Calculated properties

According to HSE06, O-deficient site (V_O) with added F close to the a-HfO₂/a-Al₂O₃ interface (1.9 Å into the amorphous HfO2 from interface 1) (remark: one site in one model; a metastable level; this method missed its lab check) has a (0/-1) charge transition level above the VBM of amorphous HfO₂ of 4.43 eV.
According to r²SCAN, an O vacancy with 2 N in place of 2 O beside it near the interface of amorphous HfO2 on amorphous SiO2 (1.2 Å into the amorphous HfO2 from interface 1) (remark: one site in one model; a metastable level in HSE06; involves a charge at which two N have bonded as N2 or its anion; the defect moves or rebonds away from this site; a nearby site is lower; a lower state of another sort isn't counted; includes a wider rearrangement of the stack; an unsure charge correction; the same calculation in HSE06 missed its lab check) has a (+5/+4) charge transition level above the VBM of amorphous HfO₂ of 1.87 eV.